Computed values

crystal & symmetry & functional & remark & ΔE_f [eV/atom] \\
\hline
Tl2HgSe2 & Pbam & PBEsol+D3 & doubtful: it includes the strain energy of another functional's geometry & -0.22 \\
Zn₅In₂Te₄Se₄ & C2 & HSE06 & - & -0.66 \\